Calculated properties

Q: What does HSE06 hybrid DFT give for Li on Sr's site in SrMgF4 (space group Cmc21) (remark: further charges may be stable)?
A: The (0/+) CTL above the VBM is 0.87 eV, the (0/+) CTL below the CBM is 8.25 eV, the (-/0) CTL above the VBM is 1.21 eV and the (-/0) CTL below the CBM is 7.91 eV.

Task: estimate the r²SCAN with HSE06 band edges result for K(Ba) in BaZn2Si2O7 (space group Cmcm) (remark: further charges may be stable).
Answer: (-/0) CTL above the VBM 1.20 eV and (-/0) CTL below the CBM 4.07 eV

Q: What does r²SCAN with HSE06 band edges give for Fe(Nb) in ferroelectric lithium metaniobate (remark: further charges may be stable)?
A: The (0/3+) CTL above the VBM is 1.22 eV, the (0/3+) CTL below the CBM is 3.81 eV, the (2-/0) CTL above the VBM is 2.23 eV, the (2-/0) CTL below the CBM is 2.80 eV, the (3-/2-) CTL above the VBM is 4.20 eV and the (3-/2-) CTL below the CBM is 0.83 eV.

Q: What does r²SCAN with HSE06 band edges give for Mg on Cu's site in wurtzite-stannite Cu2CdGeS4 (space group Pmn21)?
A: The (0/+) CTL above the VBM is 1.65 eV and the (0/+) CTL below the CBM is 0.02 eV.

Q: What does r²SCAN with HSE06 band edges give for N(S) in Cu2CdGeTe2S2 (space group C2)?
A: The (-/0) CTL above the VBM is 0.04 eV and the (-/0) CTL below the CBM is 1.01 eV.

Task: estimate the r²SCAN with HSE06 band edges result for N(O) in Bi10Mo3O24 (space group C2) (4c (0.18, 0.14, 0.84)) (remark: further charges may be stable).
Answer: (2+/3+) CTL above the VBM 0.27 eV, (2+/3+) CTL below the CBM 3.55 eV, (-/2+) CTL above the VBM 1.11 eV and (-/2+) CTL below the CBM 2.70 eV

Task: estimate the DD-RSH-CAM result for Va(O) in corundum-type Mg4Ta2O9 (space group P-3c1) (Wyckoff position 6f (0.29, 0, 0.25)) (remark: further charges may be stable).
Answer: (+/2+) CTL above the VBM 4.61 eV, (+/2+) CTL below the CBM 3.25 eV, (0/+) CTL above the VBM 5.06 eV and (0/+) CTL below the CBM 2.81 eV

Q: What does r²SCAN+rVV10 with HSE06 band edges give for Sb(i) in zinc-blende aluminium antimonide (remark: further charges may be stable)?
A: The (+/3+) CTL above the VBM is 0.22 eV, the (+/3+) CTL below the CBM is 1.54 eV, the (0/+) CTL above the VBM is 0.62 eV, the (0/+) CTL below the CBM is 1.14 eV, the (-/0) CTL above the VBM is 0.86 eV and the (-/0) CTL below the CBM is 0.90 eV.

Task: estimate the PBE0 result for the (N(O) + N(O)) complex in C-type scandium sesquioxide (remark: the host may rearrange around N_O–N_O(+4)).
Answer: (3+/4+) CTL above the VBM 1.17 eV

Task: estimate the r²SCAN with HSE06 band edges result for Va(O) in strontium dialuminate (space group C2/c) (4e (0, 0.47, 0.25)) (remark: further charges may be stable).
Answer: (0/2+) CTL above the VBM 3.08 eV and (0/2+) CTL below the CBM 2.47 eV

Task: estimate the HSE06 hybrid DFT result for Va(Br) in NaLi2CuBr4 (space group I-42m).
Answer: (-/+) CTL above the VBM 2.76 eV and (-/+) CTL below the CBM 1.27 eV

Q: What does r²SCAN+rVV10 with HSE06 band edges give for Va(Nb) in Rb2AgNbS4 (space group Fddd) (remark: further charges may be stable)?
A: The (0/+) CTL above the VBM is 1.63 eV, the (0/+) CTL below the CBM is 1.50 eV, the (-/0) CTL above the VBM is 1.94 eV and the (-/0) CTL below the CBM is 1.20 eV.